Computed values

When Ni₆CoHf₂ (C2/m) is calculated with r2SCAN, the density of states within about 0.2 eV of the Fermi energy is 0.803 states/eV per atom, the degree of spin polarisation around E_F is -28.56 % and the maximum local spin moment is 1.452 Bohr magnetons. When the (010) face of Ti₂NbHfC₄ (Cm) (film thickness 7.8 Å) is calculated with rev-vdW-DF2, the density of states within about 0.2 eV of the Fermi energy is 0.320 states/eV per atom. We ran r2SCAN on Cu2HfP2 (P-3m1) and found that its density of states within about 0.2 eV of the Fermi energy is 0.107 states/eV per atom. When the (0001) face of InCu₃ (P6₃/mmc) (film thickness 8.6 Å) is calculated with PBEsol+D3(BJ), the density of states within about 0.2 eV of the Fermi energy is 0.379 states/eV per atom. When the (110) face of ordered W₀.₆₂₅Mo₀.₃₇₅ (P4/mmm) (film thickness 6.7 Å) is calculated with r2SCAN (remark: doubtful), the density of states within about 0.2 eV of the Fermi energy is 0.858 states/eV per atom. When the (112̄0) face of AuSb (R3̄m) (film thickness 6.1 Å) is calculated with r2SCAN, the density of states within about 0.2 eV of the Fermi energy is 0.568 states/eV per atom. When the (101̄0) face of GaPd₂Sr (P6₃/mmc) (film thickness 11.3 Å) is calculated with HSE06, the density of states within about 0.2 eV of the Fermi energy is 0.448 states/eV per atom. We ran r2SCAN+SOC on the (100) face of AlGaAu₂Ca (P4/nmm) (film thickness 4.3 Å) (remark: doubtful) and found that its density of states within about 0.2 eV of the Fermi energy is 0.427 states/eV per atom.